Computed values

According to DFT (r2SCAN), CaTiGeO5 (space group No. 15) has a hydrostatic pressure coefficient of the energy gap of 25.0 meV/GPa, a calculated volumetric deformation potential of the energy gap of -2.95 eV, a calculated slope of the minimum direct gap vs. ln(V/V_0) of -0.98 eV and a bulk modulus under hydrostatic loading of 118 GPa.